{"compound": "LaC8", "space_group": "Fmmm", "method": "r2SCAN", "ρ [g/cc]": 3.91, "ΔE vs. competing phases [meV/atom]": 40, "cohesive energy (E_coh) [eV per atom]": 7.29, "Fermi-level density of states [per eV per atom]": 0.15}
{"compound": "Na2TiO3", "space_group": "C2/m", "method": "HSE06", "low-frequency dielectric constant": 40.6}
{"compound": "Bi2CaNa4", "space_group": "R-3m", "system": "start: r²SCAN", "method": "G₀W₀@r²SCAN", "smallest vertical quasi-particle gap at the G₀W₀ level with an r²SCAN reference [eV]": 0.82, "difference between the direct and fundamental band gaps (G0W0 from r2SCAN) [eV]": 0.07}
{"compound": "FeTl3I2F4", "space_group": "P4/mmm", "method": "r2SCAN", "net spin moment [Bohr magnetons per atom]": 0.00}
{"compound": "YRu2Si2", "space_group": "I4/mmm", "method": "r2SCAN", "mean absorption cross section per unit volume of a small sphere in water at wavelengths from 700 to 1350 nm [μm² per μm³]": 8.4, "mean absorption cross section per unit volume of a small sphere in water at wavelengths from 400 to 700 nm [μm² per μm³]": 18.0}
{"compound": "NiTh2As2Po4", "space_group": "Amm2", "method": "r²SCAN+rVV10, from the optical spectrum", "intraband plasma frequency [eV]": 6.01}
{"compound": "Pt3Mg2LiSb3", "space_group": "Imm2", "method": "r2SCAN", "bulk modulus [GPa]": 101, "shear modulus μ [GPa]": 34, "elastic modulus [GPa]": 92}
{"compound": "Mg2Li2TeO6", "space_group": "C2/m", "method": "r2SCAN", "net spin moment [Bohr magnetons per atom]": 0.00}
{"compound": "rhombohedral Sn2K2O3", "space_group": "R-3m", "method": "r2SCAN", "ρ [g/cc]": 4.05, "ΔE vs. competing phases [meV/atom]": 5, "cohesive energy (E_coh) [eV per atom]": 3.98, "lab value": "density 3.98 g/cm³ (rhombohedral)"}
{"compound": "sodium bismuth sulfide", "space_group": "P4/nmm", "method": "r²SCAN+rVV10", "net spin moment [Bohr magnetons per atom]": 0.00}
{"compound": "AlKTe2", "space_group": "C2/c", "method": "r2SCAN", "electronic contribution to the dielectric constant": 4.94}
{"compound": "Ga4GeSiS4", "space_group": "R3m", "method": "r²SCAN+D4", "ΔEf [eV per atom]": -0.59}
{"compound": "AuRbI2Br2", "space_group": "P2_1/c", "method": "r²SCAN+rVV10", "net spin moment [Bohr magnetons per atom]": 0.00}
{"compound": "CdAgTaTi2", "space_group": "Fmm2", "method": "r2SCAN", "ΔEf [eV per atom]": 0.00}
{"compound": "NiAs-type BaO", "space_group": "P63/mmc", "method": "r2SCAN", "CBM effective mass [mₑ]": 0.54, "lab value": "BaO (phase not stated): electron mass 0.59 m_e (600 K, Hall mobility)"}
{"compound": "NaMn2AuP2", "space_group": "I4mm", "method": "HSE06", "theoretical energy gap [eV]": 1.19}
{"compound": "RuThSi2", "space_group": "Cmcm", "method": "PBEsol", "net spin moment [Bohr magnetons per atom]": 0.00}
{"compound": "AgTiO(BO3)", "space_group": "P-6", "method": "r2SCAN", "net spin moment [Bohr magnetons per atom]": 0.00}
{"compound": "Ga2GeSe2", "space_group": "P3m1", "method": "optB86b-vdW", "net spin moment [Bohr magnetons per atom]": 0.00}
{"compound": "TaTl5O5", "space_group": "Cmc2_1", "method": "r2SCAN", "maximum eigenvalue of the hole effective-mass tensor [mₑ]": 1.61, "splitting between the top two valence bands at the VBM [eV]": 0.29, "closest approach in energy of the next band to the lowest conduction band in the vicinity of the CBM [eV]": 0.30, "smallest separation ΔE_min to the next band for near-edge hole states [eV]": 0.07, "magnitude of the exchange splitting of the conduction band edge [eV]": 0.00, "magnitude of the exchange splitting of the valence band edge [eV]": 0.00}
{"compound": "SnLiP", "space_group": "P6_3mc", "method": "r2SCAN", "electronic contribution to the dielectric constant": 10.39, "frequency of the lowest-lying optical mode [cm-1]": 26, "highest phonon frequency at Γ with the non-analytical term correction [cm-1]": 322, "in-phase vibration frequency of Li and its periodic replicas [cm-1]": 213}
{"compound": "Ga3Sr", "space_group": "I4_1/amd", "method": "r²SCAN+rVV10", "signed spin polarisation of the current (majority +, minority −) [%]": 0.0, "vF (rms) [10⁵ m/s]": 6.45, "min. plasma freq. over all directions [eV]": 1.36, "resistivity–mean free path product [10⁻¹⁶ Ω m²]": 25.3, "resistivity–mean free path product along the most favorable axis [10⁻¹⁶ Ω m²]": 18.0, "resistivity times electron mean free path along the axis where the product is largest [10⁻¹⁶ Ω m²]": 137.9}
{"compound": "PtCaGe", "space_group": "Pnma", "system": "wavelength: 633, thickness: 10", "method": "PBEsol", "lowest plasma energy ħω_p over all polarisations [eV]": 3.29, "optical reflectivity at a wavelength of 633 nm [%]": 54, "negative of the ratio of the real to the imaginary part of the permittivity at 633 nm": 0.21, "lightness in CIE L*a*b* colour space": 74, "a* (CIE 1976 L*a*b*)": 9, "b*": 8}
{"compound": "PtZnGe", "space_group": "P42/mmc", "method": "PBEsol", "ρ [g/cc]": 10.79, "Fermi-level density of states [per eV per atom]": 0.40}